{"compound": "O8TiZn6", "space_group": "Fm-3m, No. 225", "system": "+1.5% uniaxial strain along [111]", "method": "r2SCAN", "lattice constant a [Å]": 8.543, "density [g/cm³]": 6.054, "mean distance to the nearest neighbour [Å]": 2.051, "shortest distance from Ti to its first shell of neighbours [Å]": 1.966, "longest distance from Ti to its first shell of neighbours [Å]": 1.966, "mean transverse strain [%]": -0.435}
{"compound": "CdMgTe4Zn2", "space_group": "Pm, No. 6", "method": "revPBE0", "bulk modulus [GPa]": 40}
{"compound": "As4BeGe2Mg", "space_group": "I-42m, No. 121", "method": "PET-OMat-S (machine-learned potential)", "elastic constant C44 [GPa]": 44.46, "Poisson's ratio (Hill average)": 0.263, "longitudinal speed of sound in a polycrystal [km/s]": 4.843, "transverse speed of sound in a polycrystal [km/s]": 2.746, "elastic Debye temperature [K]": 320.4}
{"compound": "Na4AuI2Cl", "space_group": "P2/m", "method": "r2SCAN", "hole mass (harmonic mean over directions) [m_e]": 0.828, "highest zone-centre vibration of the computed cell [cm⁻¹]": 195.0}
{"compound": "AlBi3Se6", "space_group": "R3m, No. 160", "method": "HSE06+D3(BJ)", "computed band gap [eV]": 1.07}
{"compound": "O8SnSrV2", "space_group": "P-3m1, No. 164", "method": "CAM-B3LYP+SOC", "computed smallest direct gap [eV]": 8.163}
{"compound": "BaBr2I2Sr", "space_group": "Pmn21, No. 31", "method": "PBEsol", "bulk modulus [GPa]": 30}
{"compound": "AuLu2Zn", "space_group": "Pm, No. 6", "method": "r2SCAN", "mean distance from the Lu site to its 7 nearest neighbours [Å]": 2.975}
{"compound": "AgCaH6Rh", "space_group": "F-43m, No. 216", "system": "-0.75% uniaxial strain along [001]", "method": "vdW-DF2", "volume [Å³ per atom]": 10.5}
{"compound": "LiSrAs", "space_group": "P4/nmm", "system": "on the lattice of LiSrP", "method": "HSE06", "computed band gap [eV]": 1.28}
{"compound": "ordered In0.5Ga0.5N", "space_group": "P-4m2, No. 115", "system": "+1% biaxial strain in the (100) plane", "method": "PBEsol", "energy relative to the unstrained cell [meV/atom]": 2.526, "mean in-plane stress, positive in tension [GPa]": 3.094}
{"compound": "CuMg4Rh3", "space_group": "R-3m, No. 166", "method": "PET-OMat-S (machine-learned potential)", "lowest optical phonon at the zone centre (negative if imaginary) [cm⁻¹]": 97.34}